Calculated properties

copper (111) (clean starting surface, added sulfur coverage 4.6 nm⁻²), recoil ejection of S from the surface, kick along the outward normal to the S atom, which has 3 S-Cu bonds to the surface and is outermost, 0.66 nm² cell at 0 K, one trajectory after a recoil of 4.938 eV; r²SCAN molecular dynamics; site-projected magnetic moment of the S (atomic spheres) at 9.9 fs: 0.00 μ_B; site-projected magnetic moment of the S (atomic spheres) at 22.65 fs: 0.00 μ_B; site-projected magnetic moment of the S (atomic spheres) at 41.25 fs: 0.83 μ_B; site-projected magnetic moment of the S (atomic spheres) at 66.42 fs: 0.92 μ_B; site-projected magnetic moment of the S (atomic spheres) at 108.89 fs: 1.04 μ_B